Computed values

With PBEsol ΔSCF on HSE06 geometries, we obtain for a Si atom (bonded to 3 O at 1.62 to 1.63 Å and 1 Si at 2.48 Å; 1.2 Å from the defect's centre; 4.9 Å into the amorphous SiO2 from the interface) at an O vacancy (charge 0; 3.9 Å into the amorphous SiO2 from the interface) in a stack of Si(001)–SiO2 interface (remark: atoms' shifts narrowly missed their lab check; one small model of the interface; the frozen core made Si's shifts 12% too large in test molecules) a Si 2p core-level shift (CLS) referenced to the same atom in the defect-free cell of -0.57 eV, an initial-state component of the Si 2p CLS vs. the same atom in the defect-free cell of 0.01 eV and a core-hole screening contribution to the Si 2p shift with respect to the same atom in the absence of the defect of -0.58 eV.
With r²SCAN ΔSCF, we obtain for substitutional indium paired with substitutional platinum in silicon (charge -1, atom: Si with 3 Si at 2.31 to 2.35 Å and 1 Pt at 2.32 Å, 2.3 Å from the defect) (remark: such values missed their lab check; one k-point can split like atoms by about 0.3 eV; the frozen core may make Si's shifts 10 to 20% too large) a Si 2p core-level shift relative to the perfect crystal of -0.93 eV, an initial-state Si 2p binding-energy shift with respect to the pristine crystal of -0.89 eV and a final-state contribution to the Si 2p core-level shift relative to the perfect crystal of -0.04 eV.